BaCdH4 (Cc) / r²SCAN / calculated least direct gap 2.56 eV
CaZrTeO6 (P321) / HSE06 / calculated least direct gap 5.16 eV
MgAuF5 (P-1) / HSE06 / calculated least direct gap 4.52 eV
Ba2TaSbO6 (R3) / r2SCANh / calculated least direct gap 3.87 eV / density 6.90 g/cm³ / energy above competing phases 117 meV/atom